Calculated properties

Within DFT-PBEsol, the cesium rubidium selenide CsRb3Se6 (Cm) is found to have a calculated Eg of 0.68 eV.